Computed values

| Compound | System | Functional | Remark | Energy to incorporate germanium from rutile-structured GeO2 while expelling monoclinic HfO2 [eV per Ge] | ΔE_vac(doped) − ΔE_vac(undoped) with ΔE_vac taken as dopant-side face minus far face [eV] |
|---|---|---|---|---|---|
| a free-standing (101) film of 6 cation layers cut from tetragonal (P42/nmc) Hf0.5Zr0.5O2 | indexed on a 3.6 × 3.6 × 5.2 Å cell, Hf and Zr in alternate planes, bare, doped with 1 Ge for Hf per 45 Å² cell, dopants in the second cation layer | r2SCAN+rVV10 | not checked against measurements | 0.186 | 0.10 |